Simulation summary

Calculations on the transition state of the gas-phase protolysis WHCp2F + HF → WCp2F2 + H2 (singlet path) with ωB97X-D3(BJ) yield an interatomic distance R(W-H) of the cleaving bond of 1.67 Å, a Mayer bond index of the breaking W···H bond of 0.85, an interatomic distance R(H-F) of the cleaving bond of 2.10 Å, a Mayer bond index of the breaking H···F bond of 0.00, a forming W–F bond length of 2.64 Å and a forming-bond W-F Mayer BO of 0.30.